First-principles data

C$_7$H$_{12}$Cl$_3$NO$_4$ (space group P-1); r2SCAN+rVV10; CBM effective mass 5.90 mₑ
TlInO$_2$ (space group R-3m); r2SCAN; CBM effective mass 0.27 mₑ
AgPb$_2$PaS$_5$ (space group Cmc2$_1$); r2SCAN+rVV10; CBM effective mass 8.20 mₑ
Fr$_2$SrF$_4$ (space group I4/mmm); r2SCAN; CBM effective mass 0.42 mₑ
CuCoGeS$_4$ (space group Imma); r2SCAN; CBM effective mass 0.46 mₑ
C$_{20}$H$_{20}$N$_2$NiO$_{10}$ (space group P-1); r2SCAN+rVV10; CBM effective mass 5.90 mₑ
NpP$_2$O$_7$ (space group Pa-3); r2SCAN; CBM effective mass 5.60 mₑ
RbAmI$_6$ (space group P-1); r2SCAN+rVV10; CBM effective mass 1.40 mₑ